formula  space group  method  result
tetragonal MoSc2Ge2  P4/mbm, #127  DFT (r2SCAN)  Ge–Ge nearest-neighbor distance 2.56 Å; first-neighbor distance r(Mo–Ge) 2.67 Å; first-neighbor distance r(Sc–Ge) 2.69 Å
orthorhombic Al4NiMg  Pmma, #51  DFT (r2SCAN)  first-neighbor distance r(Ni–Al) 2.32 Å; first-neighbor distance r(Mg–Ni) 2.58 Å
tetragonal IrRhLa2P2O2  P-4m2, #115  DFT (r2SCAN)  first-neighbor distance r(Ir–P) 2.36 Å; first-neighbor distance r(La–O) 2.36 Å; first-neighbor distance r(Rh–P) 2.36 Å
tetragonal CrTa8  I4/mmm, #139  DFT (r2SCAN)  first-neighbor distance r(Ta–Cr) 2.78 Å; Ta–Ta nearest-neighbor distance 2.82 Å
monoclinic SmTlGeS4  P21/m, #11  r2SCAN+rVV10  first-neighbor distance r(Ge–S) 2.18 Å; first-neighbor distance r(Sm–S) 2.82 Å; first-neighbor distance r(Tl–S) 3.13 Å
cubic AlBaF6  Fm-3m, #225  DFT (r2SCAN)  first-neighbor distance r(Al–F) 1.79 Å; first-neighbor distance r(Ba–F) 2.60 Å
orthorhombic Cu2YSb2  Cmcm, #63  DFT (r2SCAN)  Cu–Cu nearest-neighbor distance 2.49 Å; first-neighbor distance r(Cu–Sb) 2.63 Å; Sb–Sb nearest-neighbor distance 3.03 Å; first-neighbor distance r(Y–Sb) 3.18 Å
orthorhombic Pb8O14B4  Aea2, #41  DFT (r2SCAN)  first-neighbor distance r(B–O) 1.36 Å; first-neighbor distance r(Pb–O) 2.21 Å
trigonal NpGaBaO6  P312, #149  DFT (r2SCAN)  first-neighbor distance r(Ga–O) 2.00 Å; first-neighbor distance r(Np–O) 2.02 Å; first-neighbor distance r(Ba–O) 2.70 Å
orthorhombic WNbRbO6  Imma, #74  DFT (r2SCAN)  first-neighbor distance r(W–O) 1.90 Å; first-neighbor distance r(Nb–O) 1.96 Å; first-neighbor distance r(Rb–O) 3.14 Å
tetragonal PtPd4Sr2Sb3  P-4m2, #115  DFT (r2SCAN)  first-neighbor distance r(Pd–Sb) 2.59 Å; first-neighbor distance r(Pd–Pt) 2.69 Å; first-neighbor distance r(Sr–Pd) 3.39 Å
Ba3YTe4  P2/c  r2SCAN+rVV10  first-neighbor distance r(Y–Te) 3.18 Å; first-neighbor distance r(Ba–Te) 3.38 Å
Ni7Pd2As2  P-1  DFT (r2SCAN)  first-neighbor distance r(Ni–As) 2.29 Å; Ni–Ni nearest-neighbor distance 2.46 Å; first-neighbor distance r(Pd–As) 2.50 Å
hexagonal BiLaLi  P63/mmc, #194  r2SCAN+rVV10  first-neighbor distance r(Li–Bi) 2.78 Å; first-neighbor distance r(Li–La) 3.43 Å
LaPt2ZnGa2  P-3m1  DFT (r2SCAN)  first-neighbor distance r(Pt–Ga) 2.51 Å; first-neighbor distance r(Zn–Ga) 2.83 Å; first-neighbor distance r(La–Pt) 3.28 Å
Rb2AgScI6  Fm-3m  r2SCAN+rVV10  first-neighbor distance r(Sc–I) 2.87 Å; first-neighbor distance r(Ag–I) 2.97 Å; first-neighbor distance r(Rb–I) 4.13 Å
Fr3P  P63/mmc  r2SCAN+rVV10  first-neighbor distance r(Fr–P) 3.63 Å
W8Fe  I4/mmm  DFT (r2SCAN)  first-neighbor distance r(W–Fe) 2.70 Å; W–W nearest-neighbor distance 2.71 Å
rhombohedral NiY8Te4Se3  R-3m, #166  r2SCAN+rVV10  first-neighbor distance r(Y–Ni) 2.68 Å; first-neighbor distance r(Y–Se) 2.88 Å; first-neighbor distance r(Y–Te) 3.07 Å
orthorhombic AgCu4Pd  Cmmm, #65  DFT (r2SCAN)  Cu–Cu nearest-neighbor distance 2.47 Å; first-neighbor distance r(Cu–Ag) 2.66 Å; first-neighbor distance r(Pd–Cu) 2.66 Å
tetragonal AlPt4Pd4  I4/mmm, #139  DFT (r2SCAN)  Pd–Pd nearest-neighbor distance 2.70 Å; first-neighbor distance r(Pd–Al) 2.72 Å; first-neighbor distance r(Pt–Al) 2.73 Å
Ba3CuAu3  Imm2  DFT (r2SCAN)  first-neighbor distance r(Cu–Au) 2.58 Å; Au–Au nearest-neighbor distance 2.98 Å; first-neighbor distance r(Ba–Cu) 3.25 Å; first-neighbor distance r(Ba–Au) 3.31 Å
CaAgAlF6  P-31c  DFT (r2SCAN)  first-neighbor distance r(Al–F) 1.81 Å; first-neighbor distance r(Ca–F) 2.27 Å; first-neighbor distance r(Ag–F) 2.47 Å
orthorhombic vanadyl trifluoride (VOF3)  Pna21, #33  r2SCAN+rVV10  first-neighbor distance r(V–O) 1.57 Å; first-neighbor distance r(V–F) 1.73 Å
hexagonal Na8GeO6  P63cm, #185  DFT (r2SCAN)  first-neighbor distance r(Ge–O) 1.77 Å; first-neighbor distance r(Na–O) 2.28 Å
orthorhombic Ga2ZnBaSi  Imm2, #44  DFT (r2SCAN)  first-neighbor distance r(Ga–Si) 2.53 Å; first-neighbor distance r(Zn–Si) 2.63 Å; first-neighbor distance r(Ba–Ga) 3.45 Å
SrIr3Zn2  P6/mmm  DFT (r2SCAN)  first-neighbor distance r(Ir–Zn) 2.57 Å; first-neighbor distance r(Sr–Zn) 3.15 Å
tetragonal LaNaSe4  P4/nbm, #125  r2SCAN+rVV10  Se–Se nearest-neighbor distance 2.39 Å; first-neighbor distance r(La–Se) 3.10 Å; first-neighbor distance r(Na–Se) 3.15 Å
monoclinic ZrCs2Br4F2  C2/m, #12  r2SCAN+rVV10  first-neighbor distance r(Zr–F) 1.98 Å; first-neighbor distance r(Zr–Br) 2.65 Å; first-neighbor distance r(Cs–F) 3.01 Å
tetragonal MoPaK2O6  I4/mmm, #139  DFT (r2SCAN)  first-neighbor distance r(Mo–O) 1.88 Å; first-neighbor distance r(Pa–O) 2.13 Å; first-neighbor distance r(K–O) 2.94 Å
rhombohedral GaIn2Sr4  R-3m, #166  DFT (r2SCAN)  first-neighbor distance r(Sr–In) 3.43 Å; first-neighbor distance r(Sr–Ga) 3.44 Å
tetragonal Cu2Pd9Hf  P4/mmm, #123  DFT (r2SCAN)  first-neighbor distance r(Pd–Cu) 2.69 Å; Pd–Pd nearest-neighbor distance 2.72 Å; first-neighbor distance r(Hf–Pd) 2.78 Å